DFT results

Calculations on *MoOCl4 → *MoOCl3 + *Cl on Mo(321) predosed with silicon to 5.4 atoms nm⁻² (1.11 nm² cell) with harmonic transition-state theory on RPBE//rev-vdW-DF2 (remark: may be too fast, as any rise to the separated fragments isn't counted; further bonds break past the saddle) yield a log10 of the reactive uptake coefficient per gas-surface collision at T = 300 °C of 0.0.
Calculations on the conversion of adsorbed N2H4 to adsorbed NH2NH plus adsorbed hydrogen on Ru(0001) covered beforehand by 2.0 TMM per nm² (1.02 nm² cell, tmm: trimethylenemethane) with harmonic transition-state theory on rev-vdW-DF2 (remark: this method missed its lab check on clean surfaces' barriers; any barrier to entering the layer is left out) yield a log10 of the unblocked reaction probability per gas-surface encounter at 300 °C (no blocking by the layer) of 0.0.